First-principles data

Formula & Space group & System & Functional & Net moment [μB/atom] \\
\hline
Al1 C4 Cr1 Ti6 & P$\bar{6}$m2 & (0001)-plane biaxial strain: -0.5% & DFT (PBE) & 0.18 \\
NaTmO2 & I41/amd & - & r2SCAN meta-GGA & 0.50 \\